PBEsol predicts that a neutral missing Sn atom (VSn) in potassium rubidium tin oxide KRbSn$_2$O$_3$ [R-3m, rhombohedral] (supercell size: 28 atoms) has an average outward displacement of the defect's nearest neighbors of 0.231 angstrom and a largest atomic shift in the host crystal of 0.512 angstrom.
Experiment gives LuNi2B2C (I4/mmm) a = 3.463 Å (298 K). LDA predicts that LuNi$_2$B$_2$C [I4/mmm, tetragonal] has an a of 3.402 angstrom, a unit cell dimension c of 10.38 angstrom, a mass density of 9.011 g/cc, a ⟨d$_{NN}$⟩ of 1.819 angstrom and a shortest nearest-neighbor distance of 1.479 angstrom.